DFT results

At the PBEsol ΔSCF on r2SCAN+rVV10 geometries level, a C atom (in C4H11NSi; bonded to 3 H and N; one of 2 alike) of the adsorbed product of the step O-SiMe2(NMe2)* + H → O-SiMe(NMe2)(CH2)* + H2 (earlier: SiMe2(NMe2)2 binds at O-H and loses NMe2 as HNMe2) on (101) face of alpha-cristobalite SiO2 carrying 4.9 hydroxyls per square nanometre as single silanols (adsorbed at a surface density of 0.61 × 10¹⁴ per cm²) (remark: not checked against measurements; the product may have lower forms) shows a C 1s XPS chemical shift vs. C bonded to 3 H and one N in gas-phase BDMADMS of 0.15 eV.

At the HSE06 ΔSCF on r2SCAN+rVV10 geometries level, a C atom (in C2H5Zn; bonded to 2 H, C and Zn) of the adsorbed product of the step O-H* + ZnEt2 → O-ZnEt* + C2H6 on (-111)-oriented monoclinic HfO2 with a hydroxylated surface holding 2.3 terminal OH, 2.3 bridged OH and 2.3 H2O per square nanometre (adsorbed at a surface density of 0.76 × 10¹⁴ per cm²) (remark: not checked against measurements; the product may have lower forms) shows a C 1s BE shift from C bonded to 2 H, C and Zn in gaseous ZnEt2 of -0.93 eV.

At the HSE06 ΔSCF on r2SCAN+rVV10 geometries level, a C atom (in C4H10AlO; bonded to 3 H and Al) of the adsorbed product of the step O-H* + AlMe2(OiPr) → O-AlMe(OiPr)* + CH4 on hydroxylated w-ZnO(0001) with a bridging OH coverage of 5.6 nm⁻² (adsorbed at a surface density of 0.92 × 10¹⁴ per cm²) (remark: not checked against measurements; the slab has an unscreened polarization field; the product may have lower forms) shows a C 1s CLS (reference: C bonded to 3 H and Al in AlMe2(OiPr) gas) of -2.93 eV.